{"formula": "hexafluorobutadiene adsorbed on Si(100)-(2×1), with one Cl on each dimer atom", "case": "molecularly adsorbed at 0.85 per nm²", "xc": "ωB97M-V//r²SCAN+rVV10", "remark": "not checked against measurements", "ΔE_ads (negative means binding) [eV]": -0.33}
{"formula": "H atom adsorbed on the amorphous SiO₂ surface at 4.1 OH/nm²", "case": "at an adsorbate coverage of 0.69 per square nanometre", "xc": "RPBE-D3//r²SCAN+rVV10", "remark": "the same calculation in r2SCAN+rVV10 missed its lab check; one small patch, and a learned potential made the glass; the surface is metastable, as it has a lower form", "ΔE_ads (negative means binding) [eV]": -0.06, "E(adsorbate/surface) − E(surface) − ½E(H₂) [eV]": 2.23}
{"formula": "TiCl₄/a-Al₂O₃ (7.2 F nm⁻²)", "case": "molecularly adsorbed at 0.90 per nm²", "xc": "ωB97M-V//r²SCAN+rVV10", "remark": "not checked against measurements; partly dissociated, with a bond stretched by over 18%; one small patch, and a learned potential made the glass; the surface is metastable, as it has a lower form; a bond of the surface opens", "ΔE_ads (negative means binding) [eV]": -1.68}